{"formula": "RuSi", "sg": "Pm-3m", "case": "iridium interstitial migration", "xc": "optB86b-vdW on r2SCAN geometries", "remark": "not checked against measurements", "migration barrier (in all three dimensions) [eV]": 0.56, "solution energy at the highest saddle (against bulk Ir) [eV]": 7.67, "energy of the true interstitial above the lowest form, where it takes a host atom's site [eV]": 0.00, "migration barrier as a true interstitial, never resting on a host atom's site [eV]": 0.60}
{"formula": "ZrSi2", "sg": "Cmcm", "case": "vacancy-assisted aluminum migration, substitutional on the Si site, bound to V_Si, lattice parameters c < a < b", "xc": "PBEsol on r2SCAN geometries", "remark": "not checked against measurements; activation energies built on it missed their lab check", "migration barrier (along [001]) [eV]": 1.16, "upper bound on the migration barrier (within the (010) plane) [eV]": 1.17, "upper bound on the migration barrier (in all three dimensions) [eV]": 2.01, "top of the highest hop in which the guest moves (above the lowest guest-vacancy pair) [eV]": 0.85}
{"formula": "AlV2C", "sg": "P63/mmc", "case": "palladium interstitial migration", "xc": "RPBE on r2SCAN geometries", "remark": "not checked against measurements", "migration barrier (within the (001) plane) [eV]": 0.41, "upper bound on the migration barrier (in all three dimensions) [eV]": 8.78, "solution energy at the highest saddle (against bulk Pd) [eV]": 2.32}
{"formula": "V2N", "sg": "P-31m", "case": "zinc interstitial migration", "xc": "optB86b-vdW on r2SCAN geometries", "remark": "not checked against measurements", "migration barrier (within the (001) plane) [eV]": 1.19, "migration barrier (in all three dimensions) [eV]": 2.47, "solution energy at the highest saddle (against bulk Zn) [eV]": 6.30}
{"formula": "zinc-blende GaAs", "sg": "F-43m", "case": "Si migration by the interstitial mechanism, path: the lowest for long-range travel, charge 0", "xc": "GGA-PBEsol", "migration barrier [eV]": 0.46}
{"formula": "diffusion of the pair of substitutional Sn and a vacancy on Si sites along the (110) twin boundary in MnP-type NiSi", "xc": "RPBE", "remark": "not checked against measurements", "migration barrier (along [001]) [eV]": 1.88, "migration barrier (along [1-10]) [eV]": 1.88, "migration barrier in the easiest direction minus the bulk's [eV]": 0.53, "migration barrier in the easiest direction minus the bulk's, plus the segregation energy [eV]": -0.45}
{"formula": "TiSi", "sg": "Pnma", "case": "vacancy-assisted lithium migration, on the Si site, paired with a V_Si, axes b < c < a", "xc": "RPBE on r2SCAN geometries", "remark": "not checked against measurements; activation energies built on it missed their lab check", "migration barrier (along [010]) [eV]": 2.33, "upper bound on the migration barrier (within the (001) plane) [eV]": 2.66, "upper bound on the migration barrier (in all three dimensions) [eV]": 2.80, "top of the highest hop in which the guest moves (above the lowest guest-vacancy pair) [eV]": 2.33}
{"formula": "GaP", "case": "titanium interstitial migration, path: the lowest for long-range travel, charge +1", "xc": "r²SCAN", "remark": "not checked against measurements", "migration barrier [eV]": 1.77, "migration volume (positive if pressure raises the barrier) [Å³]": 10.2, "slope of the migration barrier with tensile biaxial strain in the (001) plane (minimum over orientations) [meV/%]": -66, "slope of the migration barrier with tensile biaxial strain in the (001) plane (maximum over orientations) [meV/%]": -60, "slope of the migration barrier with tensile strain under uniaxial stress along [110] (minimum over orientations) [meV/%]": -63, "slope of the migration barrier with tensile strain under uniaxial stress along [110] (maximum over orientations) [meV/%]": 4}